Computed values

Compound; System; Theory; Remark; Gallium-71 quadrupolar coupling C_Q [MHz]
low-density amorphous structure of InGaZnO₄ at 5.53 grams per cubic centimetre; "Ga atom (bonded to 4 O; 3.04 Å from the defect) at an O vacancy holding one H (charge -1; as H on metal; the missing O was bonded to 3 In and 1 Ga; nearest metals Zn at 1.4 Å, In at 1.8 Å, In at 2.3 Å, Ga at 3.0 Å and Ga at 3.5 Å)"; HSE06 on r2SCAN geometries; "such values missed their lab check; a learned potential made the glass; metals trap two of the electrons, and in HSE06 such forms are almost never as stable as charge +1; includes a lasting rearrangement of the glass"; -7.2